Mg2Pb10S3Se6Te3 (I4/mmm) by DFT (r2SCAN) (remark: doubtful: the cell and its end members may not have kept one structure) → mixing energy relative to Pb5MgSe3S3 and Pb5MgTe3Se3 in the P4/mmm structure 10.32 meV/atom